Computed values

formula; space group; system; theory; remark; result
a free-standing (011) film of 8 cation layers cut from polar orthorhombic (Pca21) HfO2; -; polar axis c, at -3% biaxial strain, bare; r²SCAN+rVV10; not checked against measurements; "in-plane stress σ along the 5.07 Å cell vector (bulk reference at the same strain, + tensile, − compressive) -14.53 GPa; σ22 for bulk material strained to match the film (axis 2 in-plane and perpendicular to the 5.07 Å cell edge, tension positive) -12.15 GPa; bulk shear stress magnitude τ at the same strain (in-plane, along the 5.07 Å cell edge) 0.01 GPa"
reaction CoCp(CO)2* → Co(cyclo[CCHCHCHCH])(CO)2* + H* on Al/Co-terminated CoAl(110); -; -; optB88-vdW//rev-vdW-DF2; "the same calculation in rev-vdW-DF2 missed its lab check; it probably has a faster way to split"; ETS relative to the gas-phase reactant -2.38 eV
Co(CO)2(NO)* dissociation into Co(CO)2* and NO* on the Co/Si-terminated CoSi2(110) surface; -; -; optB88-vdW//rev-vdW-DF2; this method puts whole depositions too far uphill; surface reaction energy ΔE, each adsorbate in its own cell -0.23 eV
clean C54-TiSi2(001); -; "surface Si atom (bonded to Si and 4 Ti, and to O and Mo of the adsorbate; 0.1 Å below the adsorbate-free surface's top heavy atom) beside intact adsorbed MoO2Cl2, 0.64 nm⁻² coverage"; r²SCAN ΔSCF on r²SCAN+rVV10 geometries; "its lab check passed, but had no case like this; the thin slab distorts; the surface is metastable, as it has a lower form; partly dissociated, with a bond stretched by over 18%; at best metastable, as a reacted form is lower"; "Si 2p3/2 binding energy (referenced to the Fermi level, calibrated to one measured line) 99.55 eV; Si 2p3/2 relative binding energy (substrate line set to zero) 0.57 eV; Si 2p3/2 BE shift from the substrate line (initial-state part only) 0.35 eV; final-state component of the Si 2p3/2 CLS (referenced to the substrate line) 0.22 eV"
perovskite BaTiO3 with 2 Nb for Ti and 1 Ba vacancy in 8 formula units; -; lowest arrangement found, stress-free, space group Cm, pseudocubic axes a ≤ b ≤ c, single domain at 0 K and fixed strain; LDA; "the same calculation in r2SCAN+rVV10 missed its lab check; the cell is polar, so this may be a frozen ferroelectric's response"; "dielectric constant along c between fields of ±1 MV/cm 78.9; field-induced polarization at 1 MV/cm along c (stiffer field polarity) 5.91 μC/cm²; U_stored (1 MV/cm, E ∥ c, stiffer polarity) 2.75 J/cm³; field-induced polarisation along c at 1 MV/cm, softer sense 7.88 μC/cm²; c-axis energy storage density (ESD) at 1 MV/cm for the softer polarity 3.93 J/cm³"
SiO2/4H-SiC(1-100) interface; -; "Si atom (bonded to 1 F at 1.59 Å and 3 C at 1.84 to 1.89 Å; bonded to the added F; 0.4 Å into the 4H-SiC from the interface) at a Si dangling bond (backed by three C) with added F (charge 0; 0.3 Å into the amorphous SiO2 from the interface) in a stack"; HSE06 ΔSCF; "atoms' shifts narrowly missed their lab check; one small model of the interface; the frozen core made Si's shifts 12% too large in test molecules"; EB(Si 2p) − ⟨EB⟩(Si 2p inside defect-free 4H-SiC) 0.64 eV
orthorhombic TiRhSi (titanium rhodium silicide); #62; r2SCAN-relaxed structure, b < a < c; r2SCAN; -; vF (Fermi-surface average) 2.24 ×10⁵ m/s
amorphous-phase Ga2O3; -; Ga atom (bonded to 5 O at 1.88 to 1.99 Å), defect-free, melt-quenched sample 2; LAK on r²SCAN geometries; "such values missed their lab check; a learned potential made the glass"; nuclear quadrupole coupling constant C_Q of ⁷¹Ga 6.7 MHz
O/Ru(0001) with 11.9 O atoms nm⁻² adsorbed on the originally clean surface; -; removal of one surface atom as RuO4(g), surface unit cell of 0.76 nm²; rev-vdW-DF2//r²SCAN+rVV10; "not checked against measurements; an upper bound"; ΔE_rem (minimum over sites found, any ligands supplied by the surface) 7.47 eV
gas-phase reaction HfF4(SMe2) → HfF4 + Me2S; -; -; PBE0-D3(BJ); -; "r(Hf-S), leaving ligand, reactant geometry 2.816 Å; Wiberg-Mayer bond order to the leaving group (total) 0.33; relaxed stretching force constant of the bond being broken 56 N/m; QTAIM charge of the leaving ligand in the reactant 0.11 e; ΔE_elec for dissociation into unrelaxed fragments 100 kJ/mol"
gas-phase ion-pair formation e⁻ + ZnEt(tBu) → Zn(tBu)⁺ + C2H5⁻ + e⁻; -; -; B2GP-PLYP-D3(BJ)//ωB97X-D3(BJ); not checked against measurements; 0 K thermochemical threshold energy 9.48 eV
gas-phase dissociative electron attachment e⁻ + SnH3(SMe) → SnH2(SMe)⁻ + H; -; -; PBE0-D3(BJ)//ωB97X-D3(BJ); not checked against measurements; 0 K thermochemical threshold energy 0.78 eV